DFT results

According to LAK on r²SCAN geometries, an O atom (neighbours In at 2.07 Å (which has 5 O), In at 2.07 Å (4 O), In at 2.09 Å (6 O); 3.92 Å from the defect) at an O vacancy holding one H (charge 0; as H on metal; the missing O was bonded to 1 In, 1 Ga and 1 Zn; nearest metals Ga at 1.8 Å, Zn at 1.9 Å, In at 2.7 Å, Zn at 3.0 Å and Zn at 3.3 Å) in amorphous In-Ga-Zn oxide (In:Ga:Zn = 2:1:2) (remark: not checked against measurements; a learned potential made the glass; it may ionize in a larger cell; this form is never the stable one in HSE06) has a contact hyperfine parameter for O-17 of -56.8 MHz, a principal ¹⁷O hyperfine coupling constant of smallest magnitude of -47.4 MHz, an oxygen-17 principal hyperfine parameter A of intermediate magnitude of -47.6 MHz and a ¹⁷O hyperfine tensor eigenvalue of greatest magnitude of -75.3 MHz. At the HSE06 on r²SCAN geometries level, an O atom (neighbours In at 2.16 Å (which has 4 O), In at 2.17 Å (5 O), In at 2.23 Å (6 O), In at 2.23 Å (6 O); 3.74 Å from the defect) at an O vacancy (charge +1; the missing O was bonded to 4 In; nearest metals In at 2.0 Å, In at 2.3 Å, In at 2.4 Å, In at 2.6 Å and In at 3.7 Å) in amorphous indium gallium zinc oxide with an atomic ratio of In:Ga:Zn = 5:1:3 (remark: not checked against measurements; a learned potential made the glass; it may ionize in a larger cell; this form is never the stable one in HSE06) shows a contact hyperfine parameter for O-17 of -35.0 MHz, a principal ¹⁷O hyperfine coupling constant of smallest magnitude of -26.3 MHz, an oxygen-17 principal hyperfine parameter A of intermediate magnitude of -26.5 MHz and a ¹⁷O hyperfine tensor eigenvalue of greatest magnitude of -52.1 MHz. At the HSE06 on r²SCAN geometries level, an O atom (neighbours Ga at 1.86 Å (which has 4 O), Zn at 1.95 Å (4 O), In at 2.19 Å (5 O); H at 1.76 Å; 1.76 Å from the defect) with the most spin in its sphere at an O vacancy holding two H (charge +1; as two H on metals; the missing O was bonded to 2 In, 1 Ga and 1 Zn; nearest metals Ga at 1.7 Å, Zn at 2.0 Å, In at 2.6 Å, In at 2.9 Å and Ga at 3.1 Å) in low-density amorphous structure of InGaZnO4 at 5.53 grams per cubic centimetre (remark: a learned potential made the glass; the structure isn't a minimum in HSE06; this form is never the stable one in HSE06) shows a contact hyperfine parameter for O-17 of -111 MHz, a principal ¹⁷O hyperfine coupling constant of smallest magnitude of -61.0 MHz, an oxygen-17 principal hyperfine parameter A of intermediate magnitude of -62.0 MHz and a ¹⁷O hyperfine tensor eigenvalue of greatest magnitude of -208 MHz. At the r2SCAN level, an O atom (neighbours Ga at 1.86 Å (which has 4 O), Ga at 1.88 Å (4 O), Zn at 2.12 Å (5 O); H at 2.27 Å; 2.27 Å from the defect) at interstitial H (charge 0; as H on metal; nearest metals Zn at 1.8 Å, Zn at 1.9 Å, Ga at 2.5 Å, Ga at 3.2 Å and Zn at 3.5 Å) in amorphous Ga-Zn oxide (Ga:Zn = 1:1) (remark: a learned potential made the glass; the structure isn't a minimum in HSE06; this form is never the stable one in HSE06) shows a contact hyperfine parameter for O-17 of -24.6 MHz, a principal ¹⁷O hyperfine coupling constant of smallest magnitude of -8.1 MHz, an oxygen-17 principal hyperfine parameter A of intermediate magnitude of -8.5 MHz and a ¹⁷O hyperfine tensor eigenvalue of greatest magnitude of -57.1 MHz. At the r2SCAN level, an O atom (neighbours Ga at 1.82 Å (which has 4 O), Ga at 1.83 Å (4 O), In at 2.14 Å (4 O); 5.56 Å from the defect) at an O vacancy holding one H (charge 0; as H on metal; the missing O was bonded to 1 In and 2 Ga; nearest metals Ga at 1.8 Å, In at 2.1 Å, Ga at 2.7 Å, Ga at 3.5 Å and Ga at 3.6 Å) in amorphous ternary oxide containing indium and gallium in a mole ratio of 1 to 5 (remark: not checked against measurements; a learned potential made the glass; it may ionize in a larger cell; this form is never the stable one in HSE06) shows a contact hyperfine parameter for O-17 of -160 MHz, a principal ¹⁷O hyperfine coupling constant of smallest magnitude of -155 MHz, an oxygen-17 principal hyperfine parameter A of intermediate magnitude of -155 MHz and a ¹⁷O hyperfine tensor eigenvalue of greatest magnitude of -170 MHz. According to LAK on r²SCAN geometries, an O atom (neighbours Zn at 1.96 Å (which has 4 O), Zn at 1.97 Å (4 O), Zn at 2.01 Å (4 O), Zn at 2.02 Å (4 O); 2.6 Å from the defect) at interstitial H (charge 0; as H on metal; nearest metals Zn at 1.7 Å, In at 2.4 Å, Zn at 2.8 Å, In at 2.9 Å and Zn at 3.1 Å) in amorphous ternary oxide containing indium and zinc in a mole ratio of 1 to 2 (remark: a learned potential made the glass; the structure isn't a minimum in HSE06; this form is never the stable one in HSE06) has a contact hyperfine parameter for O-17 of -28.3 MHz, a principal ¹⁷O hyperfine coupling constant of smallest magnitude of -12.4 MHz, an oxygen-17 principal hyperfine parameter A of intermediate magnitude of -12.5 MHz and a ¹⁷O hyperfine tensor eigenvalue of greatest magnitude of -60.0 MHz. According to LAK on r²SCAN geometries, an O atom (neighbours Ga at 1.94 Å (which has 4 O), Zn at 2.00 Å (4 O), Zn at 2.03 Å (4 O), Zn at 2.09 Å (4 O); 2.73 Å from the defect) at an O vacancy (charge +1; the missing O was bonded to 1 In, 1 Ga and 2 Zn; nearest metals Ga at 1.8 Å, Zn at 2.2 Å, In at 2.5 Å, Zn at 2.6 Å and Zn at 3.2 Å) in amorphous indium gallium zinc oxide with an atomic ratio of In:Ga:Zn = 1:1:4 (remark: not checked against measurements; a learned potential made the glass; this form is never the stable one in HSE06) has a contact hyperfine parameter for O-17 of -59.9 MHz, a principal ¹⁷O hyperfine coupling constant of smallest magnitude of -47.7 MHz, an oxygen-17 principal hyperfine parameter A of intermediate magnitude of -47.9 MHz and a ¹⁷O hyperfine tensor eigenvalue of greatest magnitude of -84.0 MHz. At the r2SCAN level, an O atom (neighbours Zn at 1.89 Å (which has 2 O), Zn at 1.97 Å (4 O), Zn at 2.00 Å (4 O), Zn at 2.12 Å (4 O); 3.31 Å from the defect) at an O vacancy (charge +1; the missing O was bonded to 4 Zn; nearest metals Zn at 1.7 Å, Zn at 1.9 Å, Zn at 2.1 Å, Zn at 2.5 Å and Zn at 3.4 Å) in amorphous ternary oxide containing gallium and zinc in a mole ratio of 1 to 5 (remark: not checked against measurements; a learned potential made the glass; this form is never the stable one in HSE06) shows a contact hyperfine parameter for O-17 of -34.3 MHz, a principal ¹⁷O hyperfine coupling constant of smallest magnitude of -19.5 MHz, an oxygen-17 principal hyperfine parameter A of intermediate magnitude of -19.8 MHz and a ¹⁷O hyperfine tensor eigenvalue of greatest magnitude of -63.6 MHz.